Computed values

With PBEsol, we obtain for CaPt<sub>4</sub>Si<sub>2</sub> in P4<sub>2</sub>/mnm a phonon-limited resistivity at 300 K along the best direction of 15.32 μΩ cm, a ratio of the highest to the lowest resistivity by direction of 2.97, a phonon-limited resistivity at 77 K by Ziman's formula of 4.91 μΩ cm, a rise of the phonon-limited resistivity with temperature at 300 K of 0.362 % per K, a Drude lifetime of the electrons at 300 K of 11.2 fs and a plasma energy in PBEsol of 3.99 eV.
Calculations on Ge<sub>4</sub>Ni<sub>4</sub>Pr<sub>3</sub> in Immm with r2SCAN yield a phonon-limited resistivity at 300 K along the best direction of 48.34 μΩ cm.
With PBEsol, we obtain for S<sub>2</sub>Se<sub>2</sub>Y<sub>3</sub> in C2/m a phonon-limited resistivity at 300 K along the best direction of 25.31 μΩ cm, a ratio of the highest to the lowest resistivity by direction of 1.86, a phonon-limited resistivity at 77 K by Ziman's formula of 5.15 μΩ cm, a rise of the phonon-limited resistivity with temperature at 300 K of 0.367 % per K, a Drude lifetime of the electrons at 300 K of 13.1 fs and a plasma energy in PBEsol of 3.31 eV.
With r2SCAN, we obtain for Ge<sub>4</sub>Lu<sub>5</sub> in Cmce a phonon-limited resistivity at 300 K along the best direction of 46.19 μΩ cm.
Calculations on N<sub>4</sub>YZr<sub>4</sub> in I4/m with PBEsol yield a phonon-limited resistivity at 300 K along the best direction of 20.60 μΩ cm, a ratio of the highest to the lowest resistivity by direction of 1.60, a phonon-limited resistivity at 77 K by Ziman's formula of 2.00 μΩ cm, a rise of the phonon-limited resistivity with temperature at 300 K of 0.456 % per K, a Drude lifetime of the electrons at 300 K of 10.3 fs and a plasma energy in PBEsol of 4.17 eV.
With PBEsol, we obtain for Ti2InC in P63/mmc a phonon-limited resistivity at 300 K along the best direction of 8.35 μΩ cm, a ratio of the highest to the lowest resistivity by direction of 4.71, a phonon-limited resistivity at 77 K by Ziman's formula of 1.01 μΩ cm, a rise of the phonon-limited resistivity with temperature at 300 K of 0.430 % per K, a Drude lifetime of the electrons at 300 K of 34.3 fs and a plasma energy in PBEsol of 3.55 eV.
With r2SCAN, we obtain for Li5Cd7 in C2/m a phonon-limited resistivity at 300 K along the best direction of 11.87 μΩ cm.
Calculations on Zr3TlO in Cmcm with PBEsol yield a phonon-limited resistivity at 300 K along the best direction of 29.69 μΩ cm, a ratio of the highest to the lowest resistivity by direction of 3.35, a phonon-limited resistivity at 77 K by Ziman's formula of 8.85 μΩ cm, a rise of the phonon-limited resistivity with temperature at 300 K of 0.368 % per K, a Drude lifetime of the electrons at 300 K of 9.5 fs and a plasma energy in PBEsol of 3.04 eV.
With r2SCAN, we obtain for CY<sub>3</sub> in R-3m (spin-orbit: if heavy) a phonon-limited resistivity at 300 K along the best direction of 113.15 μΩ cm, a ratio of the highest to the lowest resistivity by direction of 1.25, a phonon-limited resistivity at 77 K by Ziman's formula in r2SCAN, with any correction for spin-orbit coupling of 26.45 μΩ cm, a rise of the phonon-limited resistivity with temperature at 300 K in r2SCAN, with any correction for spin-orbit coupling of 0.353 % per K, a Drude lifetime of the electrons at 300 K in r2SCAN, with any correction for spin-orbit coupling of 6.6 fs and a plasma energy in r2SCAN, with any correction for spin-orbit coupling of 2.39 eV.
With r2SCAN, we obtain for Sc3Cu4Si4 in Immm a phonon-limited resistivity at 300 K along the best direction of 11.79 μΩ cm.